Simulation summary

[PBEsol] Fe2CoNi (Fm-3m), at 3 GPa: net moment = 1.95 μB per atom
[revPBE] hexagonal Fe2Cu2InAl (P-6m2, #187): net moment = 0.78 μB per atom
[PBEsol] W6FeNi (Pm-3): net moment = 0.27 μB per atom
[r2SCAN+D3(BJ)] trigonal VSnS2Se2 (P3m1, #156), -0.8% biaxial strain in the (0001) plane: net moment = 0.17 μB per atom
[LDA] SbVS4 (P-6m2), spins ferromagnetic: net moment = 0.10 μB per atom
[PBE] cubic Co2FeIn (Fm-3m, #225), on the lattice of Co2FeAl: net moment = 1.25 μB per atom
[PBEsol] hexagonal Mn2SSe (P-6m2, #187), at 15 GPa: net moment = 0.00 μB per atom
[PBE] NiPd (P-3m1), -0.75% uniaxial strain along [1-100]: net moment = 0.51 μB per atom
[PBE] tetragonal BaMnPBi (I4/mmm, #139) (remark: not the ground state): net moment = 0.93 μB per atom
[revTPSS] cubic MnAuNiIn (F-43m, #216): net moment = 1.04 μB per atom
[optB88-vdW] Li4MnCo3O8 (R-3m): net moment = 0.12 μB per atom
[PBE] tetragonal Rh21Pd6Ni (P4mm, #99): net moment = 0.07 μB per atom